First-principles data

With r2SCAN+rVV10//rev-vdW-DF2, we obtain for the reaction O2* → 2 O* on Si-terminated tetragonal WSi2(112) (remark: the same calculation in rev-vdW-DF2 missed its lab check; it probably has a faster way to split; no saddle, as the path falls straight to the products; a reactant or product has no intact minimum) a peak energy of the proposed reaction pathway with respect to the gaseous reactant of -2.86 eV.
Calculations on Cu(C2H5)* → Cu(C2H4)* + H* on Cu(111) with harmonic transition-state theory on r2SCAN+rVV10//rev-vdW-DF2 (remark: the same calculation in rev-vdW-DF2 missed its lab check on barriers; the barrier may be too low, as DFT didn't follow the whole path) yield a log10 of the forward rate constant in s⁻¹ at 200 °C of 5.8, a log10 of the forward rate constant in s⁻¹ at 300 °C of 7.0, a log10 of the forward rate constant in s⁻¹ at 400 °C of 7.9 and a log10 of the reverse reaction rate per site in s⁻¹ at unit coverages and 300 °C of 3.6.
Calculations on an O atom (bonded to 1 In and 3 Zn; 3.31 Å from the defect) at an O vacancy holding one H (charge -1; as H on metal; the missing O was bonded to 1 In, 1 Ga and 2 Zn; nearest metals Zn at 2.1 Å, In at 2.3 Å, Zn at 2.3 Å, Ga at 2.5 Å and Ga at 3.4 Å) in amorphous phase of In-Ga-Zn-O with 1:1:2 cation stoichiometry with DFT-r2SCAN (remark: such values missed their lab check; a learned potential made the glass; metals trap two of the electrons, and in HSE06 such forms are almost never as stable as charge +1; includes a lasting rearrangement of the glass) yield a ¹⁷O C_Q of 3.24 MHz and an EFG asymmetry parameter η of 0.53.
With ωB97M-V//PBE0-D3(BJ), we obtain for the gas-phase reaction SiCl4 + H2S → SiCl3(SH) + HCl (remark: not checked against measurements; the barrier from the reactants' complex may be much higher) an enthalpy of activation at 298 K (one step, relative to separated reactants) of 161.9 kJ mol⁻¹, a one-step Gibbs free energy barrier at 298 K and 1 bar relative to the separated reactants of 202 kJ mol⁻¹, a one-step Gibbs free energy barrier at 500 K and 1 bar relative to the separated reactants of 230 kJ mol⁻¹ and a one-step Gibbs free energy barrier at 700 K and 1 bar relative to the separated reactants of 258 kJ mol⁻¹.
With CCSD(T)//ωB97X-D3(BJ), we obtain for the gas-phase electron-impact dissociative ionization e + CHF2Cl → CHFCl⁺ + F + 2e a thermodynamic threshold energy at 0 K of 13.46 eV.
With DFT-r2SCAN, we obtain for the vacancy–Sn complex (V_Ga–Sn_In) in IGZO in P2/m (Ga and Zn ordered in rows, charge -2, on the In site with 6 O at 2.17 to 2.23 Å) a net atomic charge from Bader analysis for one O atom 3.8 Å from the center of the defect of -1.31 e, a net atomic charge from Bader analysis for one Ga atom 4.0 Å from the center of the defect of 1.93 e, a net atomic charge from Bader analysis for one O atom 4.3 Å from the center of the defect of -1.29 e and an average Bader charge of 2 Zn atoms 4.6 Å from the defect center of 1.34 e.
Calculations on a polar o-phase (Pca21) Hf0.5Zr0.5O2 (001) film with 8 layers of metal ions and vacuum on both sides (polar axis c, Hf and Zr in alternate planes, with 1 × (OH⁻ added on the positive face and H⁺ added on the negative face) per 26 Å² cell) with HSE06 on r2SCAN+rVV10 geometries (remark: not checked against measurements) yield a specific surface energy (mean of both faces, relative to the crystal and free H2O at 0 K) of 1.22 J/m², a ΔE vs. bulk m-phase (P21/c) and free H2O at 0 K of 317.9 meV per cation and a parent-crystal ΔE vs. bulk monoclinic (P21/c) of 67.1 meV per cation.
Calculations on an inhibitor layer of octylphosphonic acid (bound by OctPO3H2 + NH2* → PC8H18O3* + NH3) on a-Si3N4 surface bearing 4.3 NH2 groups and 4.3 NH groups per nm² (1.16 nm² cell) with ωB97M-V//r2SCAN+rVV10 (remark: r2SCAN+rVV10 missed its lab check on layers' densities and losses; one patch of a glass that a learned potential made; the slab has a lower form) yield an incremental reaction energy per molecule from 0 to 0.9 molecules per nm² of -1.92 eV, an incremental reaction energy per molecule from 0.9 to 1.7 molecules per nm² of -2.34 eV, an incremental reaction energy per molecule from 1.7 to 2.6 molecules per nm² of -1.82 eV, an incremental reaction energy per molecule from 2.6 to 3.4 molecules per nm² of -1.13 eV and an incremental reaction energy per molecule from 3.4 to 4.3 molecules per nm² of -1.85 eV.
With HSE06 on r2SCAN+rVV10 geometries, we obtain for monoclinic Hf0.5Zr0.5O2, space group P21/c, doped with scandium (6.25% of cation sites) and containing 1.56% compensating oxygen vacancies (clamped to the polar phase's (111) plane at +3% biaxial strain, in its own lowest orientation, one quasi-random Hf15Zr15Sc2O63 cell) (remark: not checked against measurements) a shift of the highest occupied level from its position in the polar Pca2_1 film, using anion alignment of -0.19 eV and a CBO with respect to the polar Pca21 film, aligned at the anions of -0.11 eV.
Calculations on a surface Mo atom (bonded to H and 10 Mo, and to Cl of the adsorbate; level with the adsorbate-free surface's top heavy atom) beside reacted HfCp2Cl2 (split into C10H9ClHf (on Mo), H (on Mo) and Cl (on Mo)) on uncovered (110) face of molybdenum (coverage 0.89 per nm²) with r2SCAN+rVV10 (remark: other products may be lower) yield a bond distance R(Mo–H) of 1.97 Å, a shortest Mo–Mo bond length of 2.66 Å, a max. Mo-Mo bond distance of 3.19 Å and a Mo(surface)-Cl(adsorbate) bond distance of 2.63 Å.
Calculations on C-site Li in 4H-silicon carbide in P63mc (4H polytype, quasi-cubic (k) C site, charge -1, Li relaxed off the site, like an interstitial beside a vacancy) with DFT-HSE06 (remark: from a small supercell, whose images affect the defect strongly) yield an on-site force constant of Li along the softest direction of 5.7 eV/Å², an on-site IFC of Li (intermediate axis) of 11.8 eV/Å² and a maximum principal value of the onsite force-constant tensor Φ_ii of the lithium atom of 11.8 eV/Å².
Calculations on the gas-phase dissociative electron attachment e⁻ + SnH3(NHtBu) → SnH3 + NHtBu⁻ with B2GP-PLYP-D3(BJ)//ωB97X-D3(BJ) (remark: not checked against measurements) yield a thermodynamic threshold energy at 0 K of 2.20 eV.
With ωB97M-V/C-PCM//B3LYP-D4, we obtain for the aqueous cleavage of the Ga-As bond of Ga(OH)2(H2O)-AsH2 (a cluster model of GaAs) by H3PO4 (1 further explicit water, etchant at 1 mol/L, a path on which the metal first binds the new group) (remark: this method missed its lab check; a structure keeps a stray imaginary mode; includes the metal's uptake of water; the metal may hold too few waters) a Gibbs free energy of the reactant complex relative to the separated reactants at 25 °C of -21.1 kJ mol⁻¹.
With optB88-vdW//rev-vdW-DF2, we obtain for the (210) surface of TiSi in Pnma (outer planes as cut: Ti2/Ti2/Si2/Si2 at depths of 0.0/0.5/0.6/2.3 Å, axes: 6.5 × 3.6 × 5.0 Å) (remark: not checked against measurements) a work function of 3.73 eV.
Calculations on substitutional Pt at the Si site 1.6 Å below the Ni/Si-terminated NiSi(010) surface (axes b < a < c) with BEEF-vdW on rescaled rev-vdW-DF2 geometries (remark: the same calculation in rev-vdW-DF2 missed its lab check on pure metals; a host atom moved far off its site) yield a reaction energy ΔE for host + Pt(s) → Pt-substituted host + Si(s) of 0.37 eV and a segregation energy relative to the equivalent site 5.0 Å below the surface (negative if this site is favored) of -1.04 eV.
Calculations on the band of the bend of OH bonded to Ga (one mode per cell) at the reacting site after the step H2O(g) → OH* + H* (at two bonded surface atoms (bare Ga and bare N)) on clean GaN(10-10) (1.3 nm² cell) with r2SCAN+rVV10 (remark: the product may have lower forms) yield a harmonic normal-mode frequency of 875 cm-1 and an ω_harm (D in place of H) of 627 cm-1.
Calculations on Hf in an interstitial position in diamond cubic silicon (charge +1, spin 3/2, about Td symmetry, nucleus: Si with 4 Si at 2.34 to 2.36 Å, 4.54 Å from the atom with the most spin, mean of 12 alike) with DFT-HSE06 (remark: the isotropic part lacks core polarization) yield a ²⁹Si A-tensor principal component of least magnitude of -4.96 MHz, an intermediate-magnitude principal value of the ²⁹Si hyperfine tensor of -5.00 MHz and a largest-magnitude principal value of the ²⁹Si hyperfine tensor of -5.26 MHz.
With DFT-HSE06, we obtain for a Si atom (bonded to 4 O at 1.61 to 1.62 Å; 5.8 Å into the amorphous SiO2 from the interface) in a stack of SiO2 on Si(001) (model 3) (remark: one small model of the interface) a silicon partial atomic charge (IAO scheme, ground state) of 1.85 e.
Calculations on a C atom (in C2H6Al; bonded to 3 H and Al; one of 2 alike) of reacted AlMe3 (split into C2H6Al (on O) and CH3 (on Si)) on dehydrated amorphous SiO2 with strained, exposed Si sites and 1.4 free OH/nm² (coverage 0.69 per nm²) with r2SCAN ΔSCF on r2SCAN+rVV10 geometries (remark: not checked against measurements; one small patch, and a learned potential made the glass; the surface is metastable, as it has a lower form; other products may be lower) yield a C 1s core-electron binding energy shift (ΔCEBE) relative to C attached to 3 H and Al in an isolated Al(CH3)3 molecule of -0.52 eV, a C 1s XPS binding energy shift due to initial-state effects, relative to C attached to 3 H and Al in trimethylaluminum (TMA) vapor of 0.23 eV and a final-state (screening) part of the C 1s shift (relative to C bonded to 3 H and Al in gaseous AlMe3) of -0.75 eV.
Calculations on the reaction Ru(cymene)(chd)* + O* → Ru(cyclo[C(C(CH3)2)CHCHC(CH3)CHCH])(chd)* + OH* on Ru(10-11) (chd: 1,3-cyclohexadiene, cymene: p-cymene) with harmonic transition-state theory on rev-vdW-DF2 (remark: this method missed its lab check on barriers) yield a log10 of the site-normalized forward rate constant in s⁻¹ at unit coverages, 200 °C of -1.4, a log10 of the site-normalized forward rate constant in s⁻¹ at unit coverages, 300 °C of 1.1, a log10 of the site-normalized forward rate constant in s⁻¹ at unit coverages, 400 °C of 2.8 and a log10 of the reverse reaction rate per site in s⁻¹ at unit coverages and 300 °C of -20.9.
With rev-vdW-DF2, we obtain for Ti adatom on free-standing monolayer 2H-MoTe2 (remark: the same atoms are lower as another defect; not checked against measurements) a formation energy of the neutral defect relative to hcp Ti of 3.35 eV.
Calculations on the GeF(NH2) + F⁺ + 2e⁻ channel in the electron ionization of gas-phase GeF2(NH2) with B2GP-PLYP-D3(BJ)//ωB97X-D3(BJ) (remark: not checked against measurements) yield a thermodynamic threshold energy at 0 K of 20.48 eV.
Calculations on the vacancy–F complex (V_O–F_O) in rutile tin dioxide in P42/mnm (charge +1, atom: F with 3 Sn at 2.07 to 2.27 Å, part of the defect) with HSE06 ΔSCF on r2SCAN geometries (remark: such values missed their lab check, which had only other elements) yield a F 1s binding energy minus that of fluorine substituting for oxygen in charge state +1 of -0.67 eV.
With r2SCAN + SOC + a Boltzmann size-effect model, we obtain for purple plague (AuAl2) in Fm-3m (averaged over orientations, single crystal with fully diffuse surfaces) (remark: not checked against measurements; its bulk resistivity comes from a calculation that missed its lab check) a 295 K resistivity of a square nanowire, 5 nm × 5 nm cross-section of 29.3 μΩ·cm, a 295 K resistivity of a square nanowire, 10 nm × 10 nm cross-section of 18.1 μΩ·cm, a 295 K resistivity of a square nanowire, 20 nm × 20 nm cross-section of 12.3 μΩ·cm and a 295 K resistivity of a square nanowire, 50 nm × 50 nm cross-section of 8.88 μΩ·cm.